Calculated properties

HSE predicts that RbZr2F9 (Pnma) has a calculated smallest direct band-gap energy E_g,dir of 7.95 eV. r2SCAN+rVV10 gives trigonal Br1 N1 O1 Zn3 (P3m1) a calculated density of 5.55 g/cm³ and an E_coh per atom of 2.99 eV/atom. r2SCAN+D4 predicts that trigonal Mo1 Se1 Te1 (P-3m1) has a minimum energy spacing between the highest and second-highest valence bands near the band edge of 0.68 eV, a smallest principal effective mass of holes of 0.84 m_0, a splitting between the top two valence bands at the VBM of 1.08 eV and an average in-plane hole effective mass of 0.84 m_0. r²SCAN gives hexagonal Nb3 P1 Te3 (P63/m) a heat of formation of -0.71 eV/atom.